| formula | space group | theory | net magnetic moment [μB/atom] |
|---|---|---|---|
| Gd$_{4}$CoAt$_{5}$ | P$\bar{1}$, No. 2 | r2SCAN+rVV10 | 0.00 |